Calculated properties

Calculations on an O atom (bonded to 2 In and 1 Ga at 1.86 to 2.19 Å) in a-InGaZnO$_4$ at a low density of 5.24 g/cm³ (defect-free, melt-quenched sample 8) with r²SCAN with semicore states (remark: such values missed their lab check; a learned potential made the glass) yield a C_Q(¹⁷O) of 4.05 MHz.